Computed values

BLYP gives Zn4O3S(100) [No. 121] (d_slab = 9.6 Å) a calculated band gap of 0.29 eV.

HSEsol gives Pb2HgBr4(110) [No. 12] (d_slab = 12.7 Å) a calculated band gap of 2.50 eV.

r2SCAN gives the (010) surface of SnHg3Se4 [Pmn21] (15.0 Å film) a calculated band gap of 0.99 eV.

revTPSS predicts that Rh2PbSnBa2Ge4 [No. 38] has a calculated band gap of 0.00 eV.

HSE06 predicts that MoTiV2O8(100) [No. 35] (d_slab = 9.7 Å) (remark: doubtful) has a calculated band gap of 0.32 eV.

HISS gives Sc6ReO12 [R-3] a calculated band gap of 2.41 eV.

HSE06 predicts that CrWB(100) [No. 62] (d_slab = 8.8 Å) has a calculated band gap of 0.00 eV.

PBEsol gives Al3In2PAs4(010) [No. 8] (d_slab = 8.2 Å) a calculated band gap of 1.15 eV.

HSE06 predicts that Cu5Pd4 [No. 71] has a calculated band gap of 0.00 eV.

HSE06 gives RuCoP2 [No. 11] a calculated band gap of 0.00 eV.

HSE06 predicts that Zn3CdS2Se2(010) [No. 8] (d_slab = 4.0 Å) has a calculated band gap of 3.43 eV.

MS2 predicts that Al2GaIn3As2Sb4 [No. 1] has a calculated band gap of 0.55 eV.

LDA gives RhFeSe2 [No. 115] a calculated band gap of 0.00 eV.

HSE06 predicts that IrLaMgSi2(100) [No. 119] (d_slab = 6.2 Å) has a calculated band gap of 0.00 eV.

PBEsol predicts that Bi7La3(010) [No. 65] (d_slab = 13.1 Å) has a calculated band gap of 0.00 eV.

r²SCAN+SOC predicts that Zr2S3(11-20) [No. 148] (d_slab = 6.1 Å) has a calculated band gap of 0.00 eV.

r²SCAN+rVV10 predicts that MnCrSe4 [No. 10] has a calculated band gap of 0.00 eV.

r2SCAN gives AgNi4S8(001) [No. 216] (d_slab = 4.8 Å) a calculated band gap of 0.00 eV.

HSE06 predicts that a (001) film of La3Ga2Ge4 (about 8 Å thick (on the ordered crystal's own axes), with In for the outermost Ga) has a calculated band gap of 0.00 eV.

HSE06 predicts that RhMgSi2(010) [No. 63] (d_slab = 8.9 Å) has a calculated band gap of 0.00 eV.

HSE06 gives the (0001) surface of Mg3YCu3 [P63/m] (4.4 Å film) a calculated band gap of 0.00 eV.

LDA predicts that MoSi2-type AlAu2 [No. 139] has a calculated band gap of 0.00 eV. As measured, AlAu2 (phase not stated) has a band gap of 0 eV (metallic, no gap).

HSE06 predicts that PbCs2GeSb2 [No. 8] has a calculated band gap of 0.50 eV.

PBEsol predicts that Mo2HfN3 [No. 182] has a calculated band gap of 0.00 eV.